When a freestanding 2.2 nm thick membrane with (110) surface orientation, made of Al3 Os2 [No. 139] (10-atomic-layer-thick film) is calculated with PBEsol on rescaled r2SCAN geometries (remark: not checked against measurements), the E − E_bulk per atom at 0 K is 0.185 eV atom⁻¹ and the effective surface energy γ_eff at 0 K (excess energy per nominal area) is 2.38 J/m^2.

When a freestanding 3.01 nm thick membrane with (0001) surface orientation, made of titanium (Ti) [No. 194] (13-atomic-layer-thick film) is calculated with r²SCAN (remark: not checked against measurements; magnetic here, unlike the bulk, perhaps spuriously), the E − E_bulk per atom at 0 K is 0.142 eV atom⁻¹ and the effective surface energy γ_eff at 0 K (excess energy per nominal area) is 1.98 J/m^2.

We ran PBEsol on rescaled r2SCAN geometries on a free-standing wire, 0.45 nm across and running along [100], of diplatinum silicide (Pt2Si) [No. 139] (Pt2Si2 per period, 4 atoms in total) (remark: not checked against measurements) and found that its energy per atom relative to the bulk crystal at 0 K (excess atoms referenced to diamond-structure Si) is 1.327 eV atom⁻¹ and its excess energy per unit nominal surface area at 0 K with diamond-structure silicon as the reference for surplus atoms is 1.55 J/m^2.

We ran PBEsol on rescaled r2SCAN geometries on a free-standing 0.79 nm thick (001) film of W2N [I41/amd] (12 atomic layers, both faces W-terminated and cut 0.14 Å above the next N layer) (remark: not checked against measurements) and found that its E − E_bulk per atom at 0 K is 0.424 eV atom⁻¹ and its effective surface energy γ_eff at 0 K (excess energy per nominal area) is 2.23 J/m^2.

When a freestanding 0.21 nm thick membrane with (11-20) surface orientation, made of Al3 Pd2 [No. 164] (thickness of 1 atomic plane) is calculated with RPBE on rescaled r2SCAN geometries (remark: not checked against measurements), the E − E_bulk per atom at 0 K is 1.060 eV atom⁻¹ and the effective surface energy γ_eff at 0 K (excess energy per nominal area) is 1.10 J/m^2.

When a freestanding 2.86 nm thick membrane with (001) surface orientation, made of Al3 Ru2 [No. 139] (20 atomic planes, both surfaces ending in Al 1.26 Å above the adjacent Ru plane as cut) is calculated with RPBE on rescaled r2SCAN geometries (remark: not checked against measurements), the E − E_bulk per atom at 0 K is 0.072 eV atom⁻¹ and the effective surface energy γ_eff at 0 K (excess energy per nominal area) is 1.18 J/m^2.

When a freestanding 1.85 nm thick membrane with (111) surface orientation, made of Al1 Sc1 [No. 221] (19-layer slab, Al-terminated on both sides) is calculated with r²SCAN (remark: not checked against measurements), the energy ΔE above the bulk crystal at T = 0 K with Al metal as the reservoir for atoms in excess of stoichiometry is 0.205 eV atom⁻¹ and the excess energy normalised by nominal surface area (T = 0 K, extra atoms referred to aluminum metal) is 1.58 J/m^2.

When a freestanding 0.61 nm thick membrane with (11-20) surface orientation, made of Al3 Cu2 [No. 164] (3-atomic-layer-thick film) is calculated with r²SCAN (remark: not checked against measurements), the E − E_bulk per atom at 0 K is 0.332 eV atom⁻¹ and the effective surface energy γ_eff at 0 K (excess energy per nominal area) is 1.13 J/m^2.

We ran PBEsol on rescaled r2SCAN geometries on a freestanding 0.87 nm thick membrane with (0001) surface orientation, made of tantalum disilicide (TaSi2) [No. 180] (4-atomic-layer-thick film) (remark: not checked against measurements) and found that its E − E_bulk per atom at 0 K is 0.533 eV atom⁻¹ and its effective surface energy γ_eff at 0 K (excess energy per nominal area) is 2.60 J/m^2.

When a freestanding 2.95 nm thick membrane with (110) surface orientation, made of tungsten silicide (WSi2) [No. 139] (13-atomic-layer-thick film) is calculated with PBEsol on rescaled r2SCAN geometries (remark: not checked against measurements), the E − E_bulk per atom at 0 K is 0.145 eV atom⁻¹ and the effective surface energy γ_eff at 0 K (excess energy per nominal area) is 2.56 J/m^2.

We ran r²SCAN on a free-standing wire, 0.48 nm across and running along [110], of zirconium trialuminide (Al3Zr) [No. 139] (D0₂₃-type, 6 atoms per period along the axis, Al4Zr2) (remark: not checked against measurements; magnetic here, unlike the bulk, perhaps spuriously) and found that its energy ΔE above the bulk crystal at T = 0 K with Zr metal as the reservoir for atoms in excess of stoichiometry is 1.688 eV atom⁻¹ and its excess energy normalised by nominal surface area (T = 0 K, extra atoms referred to zirconium metal) is 1.90 J/m^2.

We ran r²SCAN on a freestanding 3.9 nm thick membrane with (100) surface orientation, made of Al1 Pt1 [No. 198] (32 layers of atoms, each face ending in aluminum and platinum, cut 0.92 Å above the Al/Pt layer beneath) (remark: not checked against measurements) and found that its E − E_bulk per atom at 0 K is 0.071 eV atom⁻¹ and its effective surface energy γ_eff at 0 K (excess energy per nominal area) is 1.53 J/m^2.

We ran RPBE on rescaled r2SCAN geometries on a freestanding 3.14 nm thick membrane with (001) surface orientation, made of iridium monosilicide (IrSi) [No. 62] (40 atomic planes, both surfaces ending in Si 0.89 Å above the adjacent Ir plane as cut) (remark: not checked against measurements) and found that its E − E_bulk per atom at 0 K is 0.113 eV atom⁻¹ and its effective surface energy γ_eff at 0 K (excess energy per nominal area) is 1.98 J/m^2.

We ran RPBE on rescaled r2SCAN geometries on a free-standing 1.17 nm diameter [100] nanowire of OsAl [Pm-3m] (24 atoms per repeat, as Al12Os12) (remark: not checked against measurements) and found that its E − E_bulk per atom at 0 K is 0.729 eV atom⁻¹ and its effective surface energy γ_eff at 0 K (excess energy per nominal area) is 2.48 J/m^2.

When a freestanding 1.11 nm thick membrane with (110) surface orientation, made of tantalum(IV) carbide (TaC) [No. 225] (7-atomic-layer-thick film) is calculated with RPBE on rescaled r2SCAN geometries (remark: not checked against measurements), the E − E_bulk per atom at 0 K is 0.380 eV atom⁻¹ and the effective surface energy γ_eff at 0 K (excess energy per nominal area) is 2.98 J/m^2.

We ran PBEsol on rescaled r2SCAN geometries on a freestanding 1.12 nm thick membrane with (101) surface orientation, made of dimolybdenum nitride (Mo2N) [No. 141] (18 atomic planes, both surfaces truncated at the Mo plane 0.94 Å above the next Mo/N plane) (remark: not checked against measurements) and found that its E − E_bulk per atom at 0 K is 0.400 eV atom⁻¹ and its effective surface energy γ_eff at 0 K (excess energy per nominal area) is 3.05 J/m^2.

We ran PBEsol on rescaled r2SCAN geometries on a freestanding 0.29 nm thick membrane with (110) surface orientation, made of ditantalum silicide (Ta2Si) [No. 140] (3 atomic planes, both surfaces ending in Ta 0.75 Å above the adjacent Si plane as cut) (remark: not checked against measurements; the relaxation wasn't fully converged) and found that its energy per atom relative to the bulk crystal at 0 K (excess atoms referenced to diamond-structure Si) is 1.733 eV atom⁻¹ and its excess energy per unit nominal surface area at 0 K with diamond-structure silicon as the reference for surplus atoms is 2.54 J/m^2.